Q: What does HSE06 give for a vacancy on the gallium sublattice next to a sulfur substitutional on arsenic (V_Ga–S_As) in zinc-blende gallium arsenide (charge -1, spin 1/2, about Cs symmetry, nucleus: S with 3 Ga at 2.37 Å, part of the defect, 3.93 Å from the atom with the most spin) (remark: the isotropic part lacks core polarization)?
A: The ³³S A-tensor eigenvalue with the smallest absolute value is 0.04 MHz, the sulfur-33 hyperfine interaction principal value of second-largest magnitude is -0.84 MHz and the largest-magnitude principal value of the ³³S hyperfine tensor is -0.98 MHz.